Calculated properties

InTaS2 in P-6m2 / isotropic Eliashberg theory in PBEsol / isotropic Migdal–Eliashberg critical temperature: 0.4 K